At the rev-vdW-DF2 level, the reaction Rh(acac)(CO)2* + H* → Rh(CO)2* + Hacac* on Rh(100) (Hacac: acetylacetone (enol), acac: acetylacetonate) (remark: DFT didn't follow the whole path) shows a d(Rh–O) at the transition state for the bond being cleaved of 2.31 angstrom, a length of the forming O-H bond in the transition state of 1.35 angstrom, an absolute value of the transition-state imaginary frequency, frozen slab of 1198 cm^-1, a total net Bader charge of the adsorbed species in the TS geometry of -0.71 e and a ZPE difference between transition state and initial state of -0.09 eV.